First-principles data

Task: estimate the HSE06 + spin-orbit coupling result for In1 Nb1 O3 in R-3.
Answer: ratio of a-axis electrical conductivity to relaxation time at 900 K without doping 0.0011 ×10¹⁸ per Ω m s and c-axis electrical conductivity per relaxation time σ/τ of the undoped material at 900 K 0.00077 ×10¹⁸ per Ω m s